rocksalt nickel(II) oxide
functional: GGA-PBEsol
remark: not the ground state
electronic DOS in a window of about ±0.4 eV centered on the Fermi energy: 0.889 states/eV per atom
spin polarisation of the electronic states near the Fermi level: -20.05 %
largest atomic spin magnetic moment: 0.844 Bohr magnetons
experiment: ordered moment 2 μB (for Ni, bulk)

CsH4AlO2F4 [C2/c]
functional: AM05
calculated largest gap near EF: 6.592 eV
calculated occupied-unoccupied gap: 6.592 eV

Sr8RhAu2 [C2/m], (110) face, 7.6 Å thin film
functional: GGA-PBEsol
electronic DOS in a window of about ±0.2 eV centered on the Fermi energy: 0.589 states/eV per atom

CoPd2Al3 [P4/mmm], substitutional Ru impurity at the Co site, 1 out of 4
functional: r²SCAN
substitution energy: -0.64 eV

IrRh2, slab cut parallel to the (001) plane, ~11 Å thick
functional: r²SCAN
electronic DOS in a window of about ±0.2 eV centered on the Fermi energy: 1.248 states/eV per atom

Ca2Rh4AlSi3 [P-4m2], neutral Si vacancy (5-fold site), 40-atom cell
functional: MVS
electronic DOS in a window of about ±0.4 eV centered on the Fermi energy: 0.405 states/eV per atom

ordered K0.5Na0.5CdSb [P-3m1], substitutional Ba impurity at the K site, 1 out of 4
functional: GGA-PBEsol
substitution energy: -1.06 eV

CrPdP, slab cut parallel to the (10-10) plane, thickness ≈ 11 Å, Mn substituted for the outermost Cr
functional: PBEsol+DMFT
largest long-lived d-shell local moment in the paramagnetic state: 3.650 Bohr magnetons
largest instantaneous d-shell magnetic moment: 3.776 Bohr magnetons

Mg3Pb5S7Se [Cm]
functional: r²SCAN
a-axis length: 6.954 Å
b-axis length: 4.015 Å
c-axis lattice parameter: 27.07 Å

Cu2CdSnS2Se2 [Fmm2], substitutional Cl impurity at the Se site, 1 out of 8
functional: HSE
calculated largest gap near EF: 1.087 eV
calculated occupied-unoccupied gap: 0.000 eV

Sc3ZrN4 [Cmmm], neutral Sc monovacancy (site 2 of 2), supercell of 32 atoms
functional: HSE
electronic DOS in a window of about ±0.4 eV centered on the Fermi energy: 0.073 states/eV per atom

Mg2Au4AgAl [R-3m], (11-20) surface, 11.4 Å film
functional: HSE
calculated energy band gap: 0.00 eV

Au8Ag [I4/mmm], (110) face, 6.1 Å thin film
functional: r2SCAN+SOC
remark: doubtful: it includes the strain energy of another functional's geometry
surface energy per unit area: 1.09 J/m2

ordered HfTe1.5Se2.5 [Pm]
functional: HISS
cell volume per atom: 27.1 Å³ per atom

In2GaAlTe4 [C2], (100) surface, 7.0 Å film
functional: GGA-PBEsol
surface energy per unit area: 0.34 J/m2

CdF2 [P42/mnm], (110) surface, 7.2 Å film
functional: HSE
calculated energy band gap: 4.75 eV
experiment: bulk CdF2 (Fm-3m): band gap 8.0 eV (approximate)

BaPbI [R-3m]
functional: HSE06+D3(BJ)
calculated energy band gap: 0.00 eV

NiCuTe, slab cut parallel to the (001) plane, film thickness ~12 Å, plane indexed on the ordered lattice, Ag replacing the outermost Cu atoms
functional: MS-PBEl
electronic DOS in a window of about ±0.2 eV centered on the Fermi energy: 0.632 states/eV per atom

Mn5Co6Si [Immm], (001) face, 11.9 Å thin film
functional: GGA-PBEsol
electronic DOS in a window of about ±0.2 eV centered on the Fermi energy: 0.960 states/eV per atom
spin polarisation of the electronic states near the Fermi level: 38.01 %
largest atomic spin magnetic moment: 3.256 Bohr magnetons

SrPtTeO6 [P312], (11-20) surface, 5.2 Å film
functional: TM
ionization energy: 6.00 eV

ordered In1.5Al2.5N3P [P3m1], neutral native In interstitial, 64-atom supercell, referenced to the pure elements
functional: r²SCAN
formation energy: 5.03 eV

CoAl12 [Im-3]
functional: r²SCAN
cell volume per atom: 15.7 Å³ per atom

WMn2Si [P4/mmm], Ga substituting for Si, 1 in 8
functional: HSE
calculated occupied-unoccupied gap: 0.000 eV

Ir3Zn7 [P-1], substitutional Ni impurity at the Zn site (site 4 of 4), 1 out of 21
functional: r²SCAN
a-axis length: 3.871 Å
b-axis length: 5.263 Å
c-axis lattice parameter: 7.086 Å
average bond length at the dopant site (12 nearest neighbors): 2.637 Å
relative change in volume per atom: -0.844 %